DFT results

When Ta3AlC (Cmcm) is calculated with r2SCAN+rVV10, the calculated energy gap is 0.00 eV.